Q: What does Stillinger-Weber (force field) give for SSeTeZn3 [P3m1, #156]?
A: The elastic tensor component C44 is 29.71 GPa, the ν_VRH is 0.324, the polycrystalline P-wave velocity is 5.274 km s⁻¹, the transverse wave speed c_T in a polycrystalline solid is 2.693 km s⁻¹ and the elastic-constant Debye temperature T_D is 311.9 K.